Calculated properties

At the r2SCAN meta-GGA level, ZrVAl [Amm2] shows a Drude plasma energy ħΩ_p of 1.41 eV, a root-mean-square Fermi velocity of 1.35 ×10⁵ m/s, a λ × ρ$_0$ of 36.5 ×10⁻¹⁶ Ω m², a smallest principal plasma frequency of 1.18 eV, a max. plasma freq. of 1.73 eV and a ρλ product along the best axis of 25.6 ×10⁻¹⁶ Ω m².
According to r2SCAN meta-GGA, tetragonal BaMg$_2$AuIn [I4mm] has a Drude plasma energy ħΩ_p of 4.84 eV, a root-mean-square Fermi velocity of 5.92 ×10⁵ m/s, a λ × ρ$_0$ of 13.1 ×10⁻¹⁶ Ω m², a smallest principal plasma frequency of 4.55 eV, a max. plasma freq. of 4.97 eV and a ρλ product along the best axis of 11.4 ×10⁻¹⁶ Ω m².
At the r2SCAN meta-GGA level, trigonal Y$_2$Sc$_2$C [P-3m1] shows a Drude plasma energy ħΩ_p of 1.17 eV, a root-mean-square Fermi velocity of 1.47 ×10⁵ m/s, a λ × ρ$_0$ of 64.2 ×10⁻¹⁶ Ω m², a smallest principal plasma frequency of 0.48 eV, a max. plasma freq. of 1.40 eV and a ρλ product along the best axis of 49.0 ×10⁻¹⁶ Ω m².
According to r2SCAN meta-GGA, Zr2CuAl2 [C2/m] has a Drude plasma energy ħΩ_p of 3.04 eV, a root-mean-square Fermi velocity of 3.78 ×10⁵ m/s, a λ × ρ$_0$ of 20.7 ×10⁻¹⁶ Ω m², a smallest principal plasma frequency of 2.83 eV, a max. plasma freq. of 3.43 eV and a ρλ product along the best axis of 16.1 ×10⁻¹⁶ Ω m².